DFT results

MPB, on r²SCAN with the gap of HSE06 run on Ca2BAsN4 (I-4, No. 82) finished: shortest anomalous-dispersion wavelength λ_min of a waveguide = 550 nm
r²SCAN0 run on YAM (yttrium aluminium monoclinic) finished: total magnetic moment per atom = 0.00 Bohr magnetons per atom